DFT results

Within r2SCAN, monoclinic SnGe$_3$C$_4$ (space group Cm, no. 8) is found to have a mean Ge–neighbor distance (2 nearest neighbors) of 1.983 Å and a mean Sn–neighbor distance (2 nearest neighbors) of 2.137 Å.